Within r2SCAN meta-GGA, Ta3CN2(010) (space group #8) (d_slab = 5.9 Å) is found to have a workfunction of 4.48 eV.